tetragonal chromium rhenium boride (Cr4ReB3) (I4/mcm)
functional: r²SCAN
ΔHf: -0.2 eV/atom